Calculated properties

crystal; space group; case; method; remark; result
orthorhombic perovskite PbZrO3; Pbam; Cd_Pb defect, 4h Wyckoff site, 8 O neighbours, mean distance 2.73 Å; r²SCAN with HSE06 band edges; may be too deep; "no-phonon line energy for hole trapping by the defect in charge state -2 2.90 eV; Franck–Condon shift for hole capture at charge -2 1.08 eV; average vibrational quantum for hole capture by a center of charge -2 38 meV; lower-bound Huang-Rhys factor for capture of a hole by the defect with charge -2 28.6; classical activation barrier to radiationless hole capture at a centre of charge -2 0.78 eV; emission linewidth at 300 K for hole capture by the -2 charge state 0.60 eV"
transition state of the gas-phase reaction Al(CH3CH(CH3)O)(CH3)2 + Si(OH)(OSiH3)3 → Al(CH3CH(CH3)O)(CH3)(OH) + Si(CH3)(OSiH3)3; -; "singlet path; second reactant: a molecular model of a lone silanol; surface modeled: silica"; ωB97X-D3(BJ); -; "Si···C separation in the nascent bond 1.98 Å; Mayer bond order of the forming Si-C bond 0.92"
hydroxylated α-cristobalite SiO2(101) with 4.9 single silanols per nm²; -; "reaction O-Hf(NEtMe)3* + H2Se → O-Hf(NEtMe)2(SeH)* + HNEtMe (co-reactant's ligand exchange; following O-H* + Hf(NEtMe)4 → O-Hf(NEtMe)3* + HNEtMe; the grafted Hf is bonded to one O and one OH of the surface), 1.63 nm² surface cell"; rev-vdW-DF2//r²SCAN+rVV10; "r2SCAN+rVV10 missed its lab check on barriers; a lower path may exist"; "surface reaction barrier from the adsorbed reactant, E_act 0.60 eV; energy of the transition state above the separated reactants 0.18 eV"
ferroelectric orthorhombic HfO2; -; P_i defect; DD-RSH-CAM; "a lower state may be missing; an unsure finite-size correction; this method missed its lab check"; "(5+/3+) charge transition level above the VBM 3.35 eV; (5+/3+) charge transition level below the CBM 3.75 eV"
hydroxylated monoclinic ZrO2(-111) surface (4.5 bridging OH/nm²); -; C atom (bonded to 3 H and C) of intact adsorbed acetic acid, areal coverage of 0.75 per square nanometer; PBEsol ΔSCF on r²SCAN+rVV10 geometries; "its lab check passed, but had no case like this; at best metastable, as a reacted form is lower; a bond of the surface opens"; C 1s XPS binding energy referred to the vacuum level of the surface before adsorption and calibrated to a single measured peak 290.22 eV
cubic NiAl; Pm-3m; O_i defect, p(H2O) = p(H2) = 1 bar, assuming no compound formation; r²SCAN+rVV10 on rescaled r²SCAN geometries; not checked against measurements; "log₁₀ solubility of O (O/host atomic ratio) at 100 °C -23.5; log₁₀ solubility of O (O/host atomic ratio) at 400 °C -13.3; log₁₀ solubility of O (O/host atomic ratio) at 800 °C -8.4"
a shorted capacitor of polar (Pca21) Hf0.5Zr0.5O2 (001) between Ti-ended TiN(111) electrodes; -; 8 cation planes thick, ordered alloy, rock-salt TiN strained to fit the film, abrupt single-domain model, polarization counted from cubic fluorite, polarized from bottom to top, with one O vacancy between cation planes 4 and 5 from the bottom, on a site that is fourfold in the bulk, one per 79 Å², neutral cell; spin-polarized r²SCAN+rVV10 on geometries relaxed without spin; "not checked against measurements; the film became distorted at an interface"; uncorrected E_form per vacancy with μ set by O2 at 0 K 6.50 eV
TiN(111) covered by a complete O layer continuing the N sublattice, with H on one third of the O atoms; -; reaction O-H* + MoOCl4 → O-MoCl4(OH)*, 0.93 nm² supercell; rev-vdW-DF2//r²SCAN+rVV10; "r2SCAN+rVV10 missed its lab check on barriers; includes a rearrangement of the surface"; E_TS − E_IS, with the adsorbed state as initial state (IS) 0.62 eV